DFT results

A vacant O site (Va_O) in A-type La2O3 (charge -2, spin 1, on the O site with 4 La at a mean 2.39 Å, about C3v symmetry, nucleus: O with 4 La at 2.35 to 2.48 Å, 7.78 Å from the atom with the most spin) was studied in r2SCAN on HSE06 geometries, where its quadrupole coupling eQVzz/h of ¹⁷O equals -0.50 MHz and its net spin on the atom (in its Voronoi cell) equals -0.003 electrons.
Within HSE06 on r2SCAN geometries, an O atom (bonded to 2 Ga; to 1 In and 2 Ga without the defect; 2.48 Å from the defect) at an O vacancy (charge +2; the missing O was bonded to 1 In and 1 Ga; nearest metals In at 2.4 Å, Ga at 2.5 Å, In at 3.0 Å, Ga at 3.3 Å and Zn at 3.3 Å) in low-density amorphous structure of InGaZnO4 at 4.75 grams per cubic centimetre (remark: such values missed their lab check; a learned potential made the glass; includes a lasting rearrangement of the glass) is found to have a quadrupole coupling C_Q of ¹⁷O of -6.04 MHz.
A Cl atom (in Cl3H2HfO3Zr; bonded to Zr; accepting an H bond from O; one of 3 alike) of the adsorbed product of the step Hf-O-H* + ZrCl4 → Hf-O-ZrCl3* + HCl (earlier: HfCl4 binds at O-H and loses Cl as HCl, then H2O replaces the grafted group's Cl with OH, releasing HCl (three times)) on SiO2(101) (α-cristobalite, single SiOH: 4.9 nm⁻²) (at a coverage of 0.61/nm²) was studied in r2SCAN ΔSCF on r2SCAN+rVV10 geometries (remark: its lab check passed, but had no case like this; the product may have lower forms), where its core-level Cl 2p3/2 binding energy (from the vacuum level of the adsorbate-free surface, calibrated to one measured line) equals 204.59 eV.
Within transition-state theory on r2SCAN+rVV10, the reaction O-H* + Hf(MeCp)2Me2 → O-Hf(MeCp)2Me* + CH4 (Hf(MeCp)2Me2 = dimethylbis(methylcyclopentadienyl)hafnium) on amorphous HfO2 with 6.7 OH per nm² (1.19 nm² cell, gas at 10 Pa) (remark: this method missed its lab check on sticking probabilities; a higher saddle may lie on the way; an approximate top, which may be no true saddle; crowded by its periodic images; one patch of a glass that a learned potential made) is found to have a log10 of the net rate per site in s⁻¹, ignoring competing reactions (150 °C) of 1.1, a log10 of the net rate per site in s⁻¹, ignoring competing reactions (250 °C) of 1.5, a log10 of the net rate per site in s⁻¹, ignoring competing reactions (350 °C) of 0.8 and a log10 of the net rate per site in s⁻¹, ignoring competing reactions (450 °C) of 0.3.
Within rev-vdW-DF2, Al(N(CH3)2)3 adsorbed on Al/Ni-terminated NiAl(110) (remark: this method missed its lab check on binding energies) is found to have a harmonic free energy of adsorption at 10 Pa (200 °C) of -1.04 eV, a harmonic free energy of adsorption at 10 Pa (300 °C) of -0.73 eV and a harmonic free energy of adsorption at 10 Pa (400 °C) of -0.42 eV.
Within r²SCAN, defect complex of Si_Ga and H near the interface of amorphous HfO2 on amorphous InGaZnO4 (2.8 Å into the a-InGaZnO4 from interface 1) (remark: one site in one model; this method missed its lab check) is found to have a O-H bond length (charge state +2) of 0.992 Å, a harmonic O-H stretch wavenumber (charge state +2) of 3149 cm-1, an anharmonic O-H stretch wavenumber (charge state +2) of 2772 cm-1, a harmonic O-D stretch wavenumber (charge state +2) of 2293 cm-1 and an anharmonic O-D stretch wavenumber (charge state +2) of 2097 cm-1.
a tetragonal P4mm BaTiO3(001) ferroelectric capacitor with Al(001) electrodes under short-circuit boundary conditions (17 cation planes thick, ending in BaO, fcc Al strained to fit the film, abrupt single-domain model, planes counted from the interface that the polarization points away from) was studied in r2SCAN+rVV10 (remark: not checked against measurements; an electrode reconstructed), where its mean cation Bader charge in cation plane 1 equals 1.48 e, its mean cation Bader charge in cation plane 2 equals 2.22 e, its mean cation Bader charge in cation plane 3 equals 1.56 e, its mean cation Bader charge in cation plane 4 equals 2.26 e, its mean cation Bader charge in cation plane 5 equals 1.56 e and its mean cation Bader charge in cation plane 6 equals 2.27 e.
Ge1 Sc1 in Cmcm was studied in RPBE (remark: not checked against measurements), where its ballistic conductance per area (across the (111) plane) equals 0.550 ×10¹⁵ S/m² and its ballistic conductance per area (mean over all planes) equals 0.463 ×10¹⁵ S/m².
Within PBEsol + defect scattering theory, Cu substituting for Si (Cu_Si) in Si2 Zr1 in Cmcm (4c silicon site, first neighbor another silicon atom 2.60 Å away) (remark: not checked against measurements) is found to have a residual resistivity in the dilute limit (averaged over directions) of 19.1 μΩ cm per at.%.
Within HISS, oxygen interstitial (O_i) in a-In-Ga-Zn-O with In:Ga:Zn = 4:2:3 (remark: a learned potential made the glass; not checked against measurements, and a related check on crystals missed) is found to have a standard deviation over sites of the transition level (0/-2) of 0.34 eV and a standard deviation over sites of the transition level above valence band (0/-2) of 0.32 eV.
Mo(CO)6 adsorbed on a full inhibitor layer of aniline (bound by aniline + OH* → C6H6N* + H2O; 4.5 per nm²), less one molecule per cell, on amorphous Al2O3 film surface with an areal OH density of 7.2/nm² (in-plane cell area 1.11 nm²) was studied in r2SCAN+rVV10 (remark: not checked against measurements; one patch of a glass that a learned potential made; the slab has a lower form), where its molecular adsorption energy (negative if bound) equals -0.48 eV.
Within r²SCAN, Sc-doped wurtzite AlN with Sc on 16.7% of cation sites ((0001) film, -3% epitaxial strain, one Al40Sc8N48 SQS supercell, single-domain state) (remark: not checked against measurements) is found to have a piezoelectric constant e33 of 1.17 C/m², a piezoelectric constant e31 of -0.77 C/m², a piezoelectric constant e15 of -0.50 C/m² and a piezoelectric constant e31,f of a clamped film of -1.18 C/m².
Ni at the Rh(111)/β-Si3N4(0001) coincidence interface (solute occupying the most open Rh site, one per 1.56 nm², surface cells matched 25:3, rotated by 30°, Si3N4 strained 2% and 2%) was studied in r²SCAN (remark: not checked against measurements; an idealized interface, with no sites tried inside the Si3N4), where its segregation energy from a substitutional site in bulk Rh (negative if bound) equals -0.29 eV.
Within r2SCAN+rVV10, acetone adsorbed on bare Co(0001) (molecular adsorption, coverage 1.19 nm⁻²) is found to have a shortest bond from adsorbate O to surface Co of 2.02 Å, a shortest bond from adsorbate C to surface Co of 2.02 Å and a largest change in C-O bond length on adsorption of 0.162 Å.
Within r2SCAN+rVV10 + SOC, Mo on Se's site in free-standing monolayer 2H-WSe2 (remark: such values missed their lab check) is found to have a transition level above valence band (+1/0) of -0.03 eV, a transition level below conduction band (+1/0) of 1.44 eV, a transition level relative to the vacuum level (+1/0) of -5.12 eV, a transition level above valence band (0/-1) of 1.06 eV, a transition level below conduction band (0/-1) of 0.35 eV and a transition level relative to the vacuum level (0/-1) of -4.03 eV.
Within RPBE on r2SCAN geometries, Fe in solid solution in Ni1 Si1 in Pnma (rich limits from the elemental reference phases or the onset of spontaneous vacancy formation, neglecting secondary compound phases) (remark: not checked against measurements) is found to have an equilibrium activation energy of diffusion as an interstitial, from its most stable site (Ni-rich) of 3.03 eV and an equilibrium activation energy of diffusion as an interstitial, from its most stable site (Si-rich) of 3.95 eV.
Within HSE06-D3(BJ)//r2SCAN+rVV10, the etch step (*Si)2(*SiCl)SiCl + NH3(g) → (*Si)2(*SiCl)Si(NH2) + HCl(g) (NH3 replacing Cl) on chlorine-passivated Si(100)-2×1 surface with one chlorine atom on each dimer atom (A_cell = 1.18 nm²) (remark: not checked against measurements) is found to have an adsorption energy before reaction (negative if bound) of -0.11 eV, a reaction energy (from the separated reactants to the separated products) of 0.42 eV, a reaction energy (from the separated reactants to the adsorbed products, before desorption) of 0.23 eV and a desorption energy of the gaseous product of 0.19 eV.
Within r2SCAN+rVV10, polar orthorhombic (Pca21) ZrO2 with Gd on 3.12% of the cation sites and F on 1.56% of the anion sites (stress-free, one quasi-random Zr31GdO63F cell) is found to have a mean static permittivity (at fixed strain) of 24.9, a static permittivity along the long axis a (at fixed strain) of 21.2, a static permittivity along b (at fixed strain) of 26.6 and a static permittivity along the polar axis c (at fixed strain) of 26.8.
A Hf atom (bonded to 8 O at 2.14 to 2.28 Å; 3.1 Å into the monoclinic HfO2(010) from the electrode's outer plane) in a stack of monoclinic HfO2(010) between TiN(001) electrodes with 3.7 more O per nm² was studied in LAK ΔSCF on r2SCAN geometries (remark: atoms' shifts narrowly missed their lab check; one small model of the interface; a final state screened by an electron from the metal, up to 1 eV under the poorly screened one; the shift's zero is unsure by a few tenths of an eV; the frozen core made Hf's shifts 21% too large in test molecules), where its core-level Hf 4f binding-energy shift (relative to the mean line 3 to 5.5 Å from the metal in the monoclinic HfO2(010)) equals 0.26 eV.
Within RPBE ΔSCF on r2SCAN+rVV10 geometries, an F atom (bonded to Ta of the surface; F-surface Ta 1.91 Å; one of 2 alike) of reacted NF3 (split into N (on Ta) and 3 × F (on Ta)) on clean cubic TaN(100) in a distorted geometry (at a coverage of 0.65/nm²) (remark: its lab check passed, but had no case like this; the thin slab distorts; the surface is metastable, as it has a lower form; the slab is probably too thin, so it may be 0.4 eV off; other products may be lower) is found to have a core-level F 1s binding energy (from the Fermi level, calibrated to one measured line) of 684.11 eV.
polar orthorhombic (Pca21) HfO2 with Co on 6.25% of the cation sites and compensating vacancies on 3.12% of the O sites (stress-free, one quasi-random Hf30Co2O62 cell, uniform polarization reversal through the tetragonal structure) was studied in HSE06 on r2SCAN+rVV10 geometries, where its computed band gap (at the transition state) equals 4.71 eV.
Within HSE06 on r2SCAN geometries, an In atom (bonded to 6 O at 2.11 to 2.27 Å) in amorphous In2O3 (defect-free, quenched sample 1) (remark: such values missed their lab check, which had only other elements; a learned potential made the glass) is found to have a quadrupole coupling C_Q of ¹¹⁵In of -73 MHz.
Within HSE06 on r2SCAN geometries, an O atom (bonded to 2 In, 1 Ga and 1 Zn; 3.13 Å from the defect) at an O vacancy holding two H (charge 0; as two H on metals; the missing O was bonded to 1 In, 1 Ga and 2 Zn; nearest metals In at 1.9 Å, Ga at 2.0 Å, Zn at 2.1 Å, Zn at 2.2 Å and Zn at 3.6 Å) in amorphous In-Ga-Zn oxide (In:Ga:Zn = 2:1:1) (remark: such values missed their lab check; a learned potential made the glass) is found to have a quadrupole coupling C_Q of ¹⁷O of -1.51 MHz.
cubic rocksalt (B1) AlN with calcium and vanadium substituting 25% and 12.5% of the cations, respectively (stress-free, Al30Ca12V6N48 SQS supercell, one configuration) was studied in LDA (remark: not checked against measurements), where its lattice constant a equals 4.283 Å.
Within PBEsol, monoclinic P21/c HfO2 doped with 12.5% Ce on the cation sites (film constrained in plane to the (001) net of the polar phase, biaxially strained by +2%, own lowest-energy orientation, alloy modeled by one Hf28Ce4O64 SQS) (remark: not checked against measurements) is found to have a mean static permittivity (at fixed strain) of 20.1, a static permittivity normal to the film (at fixed strain, with its long axis in the film's plane and its twofold axis in the film's plane) of 22.7, a mean optical permittivity of 5.25, a lowest principal static permittivity (at fixed strain) of 17.4, a middle principal static permittivity (at fixed strain) of 20.2 and a highest principal static permittivity (at fixed strain) of 22.8.
Os substituting for Si (Os_Si) in 4H-SiC (most stable geometry for each charge state) was studied in r²SCAN (remark: not checked against measurements), where its transition level above valence band (0/-1) equals 2.39 eV, its pressure coefficient of the transition level's height above the valence band (0/-1) equals 4 meV/GPa and its pressure coefficient of the transition level's depth below the conduction band (0/-1) equals -2 meV/GPa.
An unsupported (110) film with a thickness of 0.64 nm, made of Al1 Ir1 in Pm-3m (3 atomic layers thick, top surface covered by an ordered hydrogen overlayer at 7.9 atoms nm⁻², T = 300 K, current ∥ [001]) was studied in PBEsol + non-self-consistent spin-orbit coupling on rescaled r2SCAN geometries (remark: not checked against measurements), where its ballistic conductance per width equals 7.61 G₀/nm, its ballistic conductance per cross-sectional area equals 0.930 ×10¹⁵ S/m², its ratio to the bulk's ballistic conductance per area equals 2.85, its ratio to the bulk's conductivity (at the same constant relaxation time) equals 2.32 and its ratio to the clean film's ballistic conductance (along the same crystal direction) equals 0.890.
Within rev-vdW-DF2, SiF4 on O-terminated TiN(111), with 1 ML O in the next-layer N sites and 1/3 of the O atoms capped by H (molecular adsorption, coverage 1.08 nm⁻²) (remark: not checked against measurements; an idealized termination) is found to have an adsorption energy (negative if bound) of -0.44 eV.
Within HSE06, B substituting for Si paired with a vacant Si site (B_Si–Va_Si) in zincblende SiGe (an ordered alloy, charge 0, spin 1/2, about Cs symmetry, nucleus: Ge with 3 Si at 2.40 to 2.41 Å, with the most spin) (remark: the isotropic part lacks core polarization) is found to have an isotropic ⁷³Ge hyperfine coupling a of -174 MHz and an axial ⁷³Ge hyperfine coupling b (A∥ = a + 2b) of -19.5 MHz.
Within r²SCAN, slip by 1/3[-12-10] on the (10-10) plane in As1 Ga1 in P63mc (interplanar spacing 2.31 Å at the slip plane) is found to have a slip vector length of 3.994 Å.
F⁻ production by DEA to gas-phase RuF2(NH2) with RuF(NH2) as the neutral fragment was studied in PBE0-D3(BJ)//ωB97X-D3(BJ) (remark: not checked against measurements; a ground state's spin is unsure), where its thermochemical threshold energy at 0 K equals 0.63 eV.
Within LAK + Boltzmann transport, D019 Al3Y(0001) with one adsorbed C atom per cell (periodic surface cell of 137 Å²) (remark: the same calculation in r2SCAN missed its lab check on pure metals; includes a change of the whole surface's reconstruction) is found to have a diffuseness 1 - p of electron scattering (share of drift momentum lost, 0 if specular) of 0.702, an added resistivity times thickness per surface of a thick film of 40.26 μΩ cm nm, a diffuse-scattering cross-section per defect of 52.9 Å² and a rise in resistivity times thickness over the clean surface's, scaled to one defect per nm² of 30.36 μΩ cm nm.